According to r2SCAN with HSE06 band edges, a gallium-site vacancy (V_Ga) in AgZn3GaS5 (space group P1) (1a site (0.01, 0.19, 0.6), most favorable growth conditions for the defect) (remark: further charges may be stable) has a formation energy in the +2 charge state with the Fermi level at the valence band maximum of 1.39 eV, a formation energy in the +1 charge state with the Fermi level at the valence band maximum of 1.54 eV, a formation energy in the 0 charge state with the Fermi level at the valence band maximum of 2.48 eV, a formation energy in the -1 charge state with the Fermi level at the valence band maximum of 3.37 eV, a formation energy in the -2 charge state with the Fermi level at the valence band maximum of 4.98 eV and a formation energy in the -3 charge state with the Fermi level at the valence band maximum of 6.81 eV.